First-principles data

A neutral oxygen interstitial (O(i)) in rhombohedral ScIn3AlN5 (space group R3m, rhombohedral) (30 atoms per supercell) was studied in DFT-HSE06, where its computed widest gap near the Fermi level equals 1.528 eV and its computed gap between filled and empty levels equals 1.528 eV.
A (11-20) film of GaAlAs2 (~8 Å slab cut parallel to {110} of the cubic parent structure, with P occupying the outermost As sites) was studied in DFT (LDA), where its electron affinity equals 4.5 eV.
A sheet of hexagonal indium monosulfide (space group P63/mmc, hexagonal) (layer number N = 1) was studied in DFT-PBE, where its computed band gap equals 2.0 eV. Experiment gives bulk InS (orthorhombic, Pnnm) a band gap of 1.9 eV.
a cubic Cu4OSe(110) slab (space group P-43m, cubic) (9.9 Å slab) was studied in MACE-MPA-0 (machine-learned potential), where its surface energy equals 0.2 J/m2.
Within DFT-PBEsol, orthorhombic SiCO4 (space group C2221, orthorhombic) is found to have a longitudinal speed of sound in a polycrystal of 7.005 km/s, a transverse speed of sound in a polycrystal of 4.749 km/s and an elastic Debye temperature of 712.1 K.
Within DFT-PBE, a beta-silicon nitride(0001) slab (7.3 Å slab) is found to have an ionization potential of 5.8 eV.
Within DFT-PBEsol, a rhombohedral In2Ga2AlAs5(11-20) slab (space group R3m, rhombohedral) (4.1 Å slab) is found to have an electron affinity of 3.7 eV.
a wurtzite indium nitride(11-20) slab (space group P63mc, hexagonal) (7.1 Å slab) was studied in DFT-PBE, where its computed smallest direct gap equals 0.613 eV. Measurements on bulk InN (P63mc) find a band gap of 0.7 eV (approximate).
Within DFT-HSE06, CrF2 (space group P21/c) is found to have a largest spin moment on one atom of 3.775 μB. In the lab, CrF2 (P21/c) shows an ordered moment of 4 μB (distorted rutile, for Cr).
Within rSCAN, rhombohedral Si3C2 (space group R3m, rhombohedral) is found to have a density of states within about 0.4 eV of the Fermi level of 0.139 states/eV per atom.
Within HSE06@PBE, BaCa2F6 (space group P-3m1) is found to have a computed band gap of 8.9 eV.
A neutral missing tellurium atom (V(Te)) (site 1 of 3) in monoclinic tantalum ditelluride (space group C2/m, monoclinic) (in the tellurium-rich limit, using a cell of 27 atoms) was studied in DFT-PBE (remark: doubtful: it includes the strain energy of another functional's geometry), where its formation energy equals 2.1 eV.